First-principles data

Q: What does r2SCAN meta-GGA give for Ni5ZnAl2 [Cmmm]?
A: The net spin moment is 0.0 μB per atom.

Task: estimate the r2SCAN meta-GGA result for a (010)-oriented As2 Ba2 Zn1 surface [No. 72].
Answer: ionization energy 2.7 eV

Task: estimate the r2SCAN meta-GGA result for antiperovskite Ca3BiN.
Answer: r2SCAN-BTE phonon thermal conductivity at 300 K, maximised over all directions 5.12 W m-1 K-1

Q: What does HSE06 hybrid DFT give for Ba1 In2 Sb4 [No. 62]?
A: The calculated direct band gap is 0.63 eV, the crystallographic density Dx is 6.14 g/cc and the energy relative to competing phases is 28 meV per atom.
Measurements on it find a band gap of 0.1 eV (approximate) and a density of 6.327 g/cm³ (orthorhombic, calculated from lattice parameters).

Task: estimate the Boltzmann equation in PET-MAD, on a structure that the potential relaxed and DFT didn't result for Fe1 P4 Si4 [No. 1] (temperature: 300).
Answer: MLIP-BTE ⟨κ_lat⟩ at 300 K 50.98 W m-1 K-1, lattice thermal conductivity along the most conductive direction at 300 K from the Boltzmann transport equation with a machine-learned potential 57.38 W m-1 K-1, lowest directional lattice thermal conductivity at 300 K from the Boltzmann transport equation with a machine-learning interatomic potential 46.34 W m-1 K-1, MLIP-based Boltzmann-transport lattice thermal conductivity anisotropy (highest/lowest direction) at 300 K 1.24, mean phonon thermal conductivity κph at 300 K for isotopically pure material (Boltzmann transport, machine-learned force field) 51.84 W m-1 K-1 and average fractional linewidth Γ/ω at T = 300 K from the phonon BTE with an ML potential 0.27 %

Q: What does r2SCAN meta-GGA give for barium zinc oxide (BaZnO2) [No. 152]?
A: The a-axis lattice thermal conductivity at 300 K (r2SCAN, phonon BTE) is 2.72 W m-1 K-1, the b-axis κl at T = 300 K obtained by solving the BTE with the r²SCAN functional is 2.72 W m-1 K-1, the c-axis lattice thermal conductivity at 300 K from the Boltzmann transport equation with r2SCAN is 3.15 W m-1 K-1, the cutoff MFP giving half of the total lattice thermal conductivity at 300 K by the BTE with the r2SCAN meta-GGA is 41.9 nm, the direction-averaged phonon thermal conductivity of the isotopically pure crystal at 300 K from the Boltzmann transport equation with r2SCAN is 2.88 W m-1 K-1 and the four-phonon scattering fraction for heat-carrying modes at 300 K from the Boltzmann transport equation with r2SCAN is 10.2 %.

Q: What does r2SCAN+rVV10 give for Na1 Se5 Sn4 [No. 87]?
A: The crystallographic density Dx is 5.75 g/cc, the energy relative to competing phases is 18 meV per atom, the E_coh is 3.45 eV per atom and the D(EF) is 0.30 per eV per atom.

Q: What does r2SCAN meta-GGA give for barium ferrate(VI) (BaFeO4) [No. 88]?
A: The enthalpy of formation is -1.9 eV per atom.

Q: What does DFT (PBEsol) give for ZrTi3N4 [Cmmm]?
A: The mean atomic volume is 10 Å³/atom.

Task: estimate the r2SCAN meta-GGA result for Ca1 Zn5 [No. 191].
Answer: mean atomic volume 17 Å³/atom

Task: estimate the r2SCAN meta-GGA result for Ba3 Na1 O6 Ru1 [No. 167].
Answer: enthalpy of formation -2.4 eV per atom

Task: estimate the HSE06 hybrid DFT result for Br4 I1 Ta1 [No. 59].
Answer: calculated direct band gap 3.03 eV

Task: estimate the Eliashberg theory (on r2SCAN's linear response, with PBEsol's spin-orbit correction) result for Ge1 Hf2 [No. 140].
Answer: Sommerfeld coefficient γ (r2SCAN, SOC-corrected where applicable) 4.03 mJ/(mol K²), Tc (anisotropic Eliashberg, r2SCAN, any SOC correction included) 0.0 K, dimensionless e-ph coupling constant 0.32, isotropic Eliashberg Tc (r2SCAN, SOC-corrected where applicable) 0.0 K, product λ⟨ω²⟩ of EPC constant and mean square phonon frequency in r2SCAN, with any SOC correction 80 meV² and ω_log 14.3 meV

Q: What does r2SCAN meta-GGA give for Hf4 N6 Zr1 [No. 63]?
A: The enthalpy of formation is -1.9 eV per atom.

Q: What does r2SCAN's bands fitted to HSE06's (with spin-orbit coupling) give for Mg2HgTe3 [Imm2] (temperature: 600, bands: hse06, carriers: electrons, doping: 19)?
A: The E_CBM − E_VBM of the bands used (HSE06+SOC) is 1.78 eV.

Q: What does r2SCAN+rVV10 give for F5 Sb1 Sr1 [No. 57]?
A: The net spin moment is 0.0 μB per atom.

Q: What does G0W0 from r2SCAN give for Bi1 F6 La1 [No. 38] (start: r²SCAN)?
A: The smallest vertical quasi-particle gap at the G₀W₀ level with an r²SCAN reference is 8.21 eV and the energy difference between the lowest direct and fundamental quasiparticle gaps (G₀W₀, r²SCAN starting point) is 0.22 eV.

Q: What does r2SCAN+rVV10 give for YCuIn2 [Cmcm]?
A: The bulk modulus is 82 GPa.

Q: What does r2SCAN+rVV10 give for antimony oxysulfide (Sb2OS2) [No. 2]?
A: The a-axis lattice thermal conductivity at 300 K (r2SCAN, phonon BTE) is 1.37 W m-1 K-1, the b-axis κl at T = 300 K obtained by solving the BTE with the r²SCAN functional is 4.30 W m-1 K-1, the c-axis lattice thermal conductivity at 300 K from the Boltzmann transport equation with r2SCAN is 1.14 W m-1 K-1, the cutoff MFP giving half of the total lattice thermal conductivity at 300 K by the BTE with the r2SCAN meta-GGA is 20.9 nm, the direction-averaged phonon thermal conductivity of the isotopically pure crystal at 300 K from the Boltzmann transport equation with r2SCAN is 2.13 W m-1 K-1 and the four-phonon scattering fraction for heat-carrying modes at 300 K from the Boltzmann transport equation with r2SCAN is 12.0 %.

Q: What does r2SCAN meta-GGA give for the (310) surface of Fe8Co2Ga [C2/m]?
A: The work function is 4.1 eV.

Task: estimate the r2SCANh result for Ge3 O8 Zn2 [No. 212].
Answer: ε_inf 3.51, frequency of the lowest Γ-point optical mode 116 cm-1 and max. Gamma-point phonon frequency (incl. LO/TO splitting) 796 cm-1

Task: estimate the r2SCAN meta-GGA result for rock-salt scandium monoselenide [No. 225].
Answer: r2SCAN resistivity of a square wire of width 8 nm at 300 K, including any spin-orbit correction 62.6 uOhm cm, Drude relaxation time at 300 K 2.43 fs, r2SCAN Ziman electron-phonon resistivity at 77 K, SOC-corrected where applicable 11.58 uOhm cm, ħω_p (r²SCAN) 6.01 eV, phonon-limited TCR at 300 K (r2SCAN, including any SOC correction) 0.345 % per K and resistivity anisotropy ρ_max/ρ_min (r2SCAN, with any spin-orbit correction) 1.00

Task: estimate the HSE06, on the structure from r2SCAN, of the electrons alone, at long wavelengths result for Gd2Sn2O7 [Fd-3m].
Answer: birefringence 0.000 and refr. index 1.984

Q: What does r2SCAN, for the best-conducting or the mean polarisation give for Al2 B2 Mn3 [No. 65] (remark: above a zero of ε1 at 2.15 eV that is too damped to count)?
A: The energy ħω_pl of the lowest plasma resonance (highest-conductivity or mean polarisation) is 21.05 eV.